Crystal	Space group	Method	DOS within ~0.4 eV of EF [states/eV per atom]
cubic intermetallic ZnAg	Fd-3m	optB88-vdW	0.264